Computed values

| formula | system | theory | proportion of N 2p character in the vertically ionised molecular orbital [%] | proportion of H 1s character in the vertically ionised molecular orbital [%] | rms radius of the orbital vacated by ionization without geometry relaxation [Å] |
|---|---|---|---|---|---|
| gaseous Y(NMe2)3 | name: tris(dimethylamido)yttrium | ωB97M-V//ωB97X-D3(BJ) | 74 | 18 | 1.9 |